Computed values

Crystal & Space group & Functional & Incompressibility [GPa] \\
\hline
ZrPt₂Ge₃ & Pm & DFT (PBEsol) & 112 \\
Mg₂ZrPt₃ & P4/mmm & DFT (PBEsol) & 136 \\
NbWSi & Pnma & PET-OMat-S (machine-learned potential) & 218 \\
AgBiO₃ & C2/m & DFT (PBEsol) & 81 \\
MgCu₅ & Cmmm & DFT (PBEsol) & 128 \\
ScMnFeCo3 & R3m & MACE-MPA-0 (machine-learned potential) & 126 \\
AuGaS₂ & R3̄m & DFT (PBEsol) & 81 \\
ZrNbVW & F4̄3m & MACE-MPA-0 (machine-learned potential) & 161 \\